r2SCAN meta-GGA predicts that Ni₇Pt₅ in Pmmm, No. 47 has a Fermi-level DOS including spin-orbit effects of 1.11 per eV per atom and a cohesive energy Ec including the spin-orbit interaction of 4.88 eV atom⁻¹.
r2SCAN meta-GGA predicts that Sc₆RhAl₅ in Cmmm, No. 65 has an ε″ (interband, 3 eV) of 14 and an ε″ (interband, 5 eV) of 7.3.
r2SCAN meta-GGA gives MoNi2Pt in Pnma a 400–700 nm absorption cross section per volume of a sphere in water in the small-particle limit of 6.9 μm²/μm³ and a 700–1350 nm absorption cross section per volume of a sphere in water in the small-particle limit of 2.6 μm²/μm³.
r2SCAN meta-GGA predicts that Y₂Mg₃Cu₂ in C2/m, No. 12 has a K0 of 56 GPa.